Computed values

Compound	System	Theory	Remark	Result
amorphous InGaZnO4 quenched at 3 K/ps	nearest metal to an H on metal at interstitial H (charge -1)	r²SCAN	such values missed their lab check, which had only other elements; a learned potential made the glass; most sites include a lasting rearrangement of the glass; most sites probably have a lower form	mean absolute nuclear quadrupole coupling constant C_Q of indium-115 across 8 sites where that atom is indium 293 MHz; ¹¹⁵In C_Q magnitude (min. of 8 In sites) 102 MHz; maximum magnitude of the ¹¹⁵In quadrupolar coupling constant C_Q over 8 In sites 470 MHz; 1σ dispersion in the magnitude of C_Q (e²qQ/h) for ¹¹⁵In over 8 indium sites 128 MHz; mean abs(C_Q) of ¹¹⁵In over 3 sites coordinated by 4 O and 1 H 273 MHz; mean abs(C_Q) of ¹¹⁵In over 4 sites coordinated by 5 O and 1 H 263 MHz
amorphous In-Ga-Zn oxide (In:Ga:Zn = 1:1:4)	metal with a share of the trapped electrons at interstitial H (charge -1; with two electrons trapped on metals)	LAK on r²SCAN geometries	such values missed their lab check, which had only other elements; a learned potential made the glass; some sites may ionize in a larger cell; some sites aren't minima in HSE06; some sites include a lasting rearrangement of the glass; most sites are probably less stable than at charge +1	mean magnitude of the ¹¹⁵In quadrupolar coupling constant C_Q over the 3 sites coordinated by 5 O 284 MHz
amorphous In-Ga-Zn oxide (In:Ga:Zn = 4:2:3)	metal with a share of the trapped electrons at an O vacancy holding one H (charge -1; with two electrons trapped on metals)	r²SCAN	such values missed their lab check, which had only other elements; a learned potential made the glass; most sites may ionize in a larger cell; some sites include a lasting rearrangement of the glass; most sites are probably less stable than at charge +1	mean absolute nuclear quadrupole coupling constant C_Q of indium-115 across 27 sites where that atom is indium 247 MHz; ¹¹⁵In C_Q magnitude (min. of 27 In sites) 117 MHz; maximum magnitude of the ¹¹⁵In quadrupolar coupling constant C_Q over 27 In sites 454 MHz; 1σ dispersion in the magnitude of C_Q (e²qQ/h) for ¹¹⁵In over 27 indium sites 73 MHz; mean magnitude of the ¹¹⁵In quadrupolar coupling constant C_Q over the 9 sites coordinated by 3 O 271 MHz
amorphous InZnO_x (In/Zn = 1/3)	metal atom (of those within 4 Å) whose 1s level changes most at interstitial H (charge +1)	HSE06 on r²SCAN geometries	such values missed their lab check, which had only other elements; a learned potential made the glass; some sites include a lasting rearrangement of the glass	mean absolute nuclear quadrupole coupling constant C_Q of indium-115 across 6 sites where that atom is indium 214 MHz; ¹¹⁵In C_Q magnitude (min. of 6 In sites) 36 MHz; maximum magnitude of the ¹¹⁵In quadrupolar coupling constant C_Q over 6 In sites 312 MHz; 1σ dispersion in the magnitude of C_Q (e²qQ/h) for ¹¹⁵In over 6 indium sites 97 MHz; mean magnitude of the ¹¹⁵In quadrupolar coupling constant C_Q over the 3 sites coordinated by 5 O 242 MHz; mean magnitude of the ¹¹⁵In quadrupolar coupling constant C_Q over the 3 sites coordinated by 6 O 187 MHz
In-Ga-Zn oxide (amorphous, 1:1:2 metal atomic ratio)	metal with a share of the trapped electrons at interstitial H (charge -1; with two electrons trapped on metals)	LAK on r²SCAN geometries	such values missed their lab check, which had only other elements; a learned potential made the glass; most sites may ionize in a larger cell; some sites aren't minima in HSE06; most sites include a lasting rearrangement of the glass; most sites are probably less stable than at charge +1	mean absolute nuclear quadrupole coupling constant C_Q of indium-115 across 29 sites where that atom is indium 290 MHz; ¹¹⁵In C_Q magnitude (min. of 29 In sites) 86 MHz; maximum magnitude of the ¹¹⁵In quadrupolar coupling constant C_Q over 29 In sites 420 MHz; 1σ dispersion in the magnitude of C_Q (e²qQ/h) for ¹¹⁵In over 29 indium sites 97 MHz; mean magnitude of the ¹¹⁵In quadrupolar coupling constant C_Q over the 9 sites coordinated by 3 O 323 MHz; mean magnitude of the ¹¹⁵In quadrupolar coupling constant C_Q over the 14 sites coordinated by 4 O 296 MHz
amorphous InZnO_x (In/Zn = 1/1)	nearest metal to an H on metal at interstitial H (charge -1)	r²SCAN	such values missed their lab check, which had only other elements; a learned potential made the glass; some sites aren't minima in HSE06; some sites include a lasting rearrangement of the glass; most sites probably have a lower form	mean absolute nuclear quadrupole coupling constant C_Q of indium-115 across 11 sites where that atom is indium 252 MHz; ¹¹⁵In C_Q magnitude (min. of 11 In sites) 147 MHz; maximum magnitude of the ¹¹⁵In quadrupolar coupling constant C_Q over 11 In sites 416 MHz; 1σ dispersion in the magnitude of C_Q (e²qQ/h) for ¹¹⁵In over 11 indium sites 85 MHz; mean abs(C_Q) of ¹¹⁵In over 5 sites coordinated by 4 O and 1 H 245 MHz; mean abs(C_Q) of ¹¹⁵In over 5 sites coordinated by 5 O and 1 H 280 MHz
In-Ga-Zn oxide (amorphous, 10:1:1 metal atomic ratio)	nearest metal to an H on metal at an O vacancy holding one H (charge -1; with two electrons trapped on metals)	r²SCAN	such values missed their lab check, which had only other elements; a learned potential made the glass; most sites may ionize in a larger cell; some sites aren't minima in HSE06; some sites include a lasting rearrangement of the glass; most sites are probably less stable than at charge +1	mean absolute nuclear quadrupole coupling constant C_Q of indium-115 across 17 sites where that atom is indium 246 MHz; ¹¹⁵In C_Q magnitude (min. of 17 In sites) 69 MHz; maximum magnitude of the ¹¹⁵In quadrupolar coupling constant C_Q over 17 In sites 437 MHz; 1σ dispersion in the magnitude of C_Q (e²qQ/h) for ¹¹⁵In over 17 indium sites 104 MHz; mean abs(C_Q) of ¹¹⁵In over 11 sites coordinated by 4 O and 1 H 253 MHz; mean abs(C_Q) of ¹¹⁵In over 6 sites coordinated by 5 O and 1 H 233 MHz